CsTaB₂O₆ in Pmn2₁, no. 31 by DD-r2SCANH with spin-orbit coupling -> energy by which the lowest direct gap exceeds the band gap with the DD-r2SCANH functional 0.32 eV
beta-antimony(III) bromide by r2SCAN+D4 -> ρ 4.35 g cm⁻³, signed distance to the hull of all other phases (positive above) -257 meV/atom [measured: SbBr3 (phase not stated): density 4.3 g/cm³ (298 K)]
Ra₄PbTe₅ in I4/mmm, no. 139 by r2SCAN+rVV10 -> ΔEf -1.6 eV per atom
barium hexafluorohafnate in Cmme, no. 67 by PBE0 -> ΔEf -4.1 eV per atom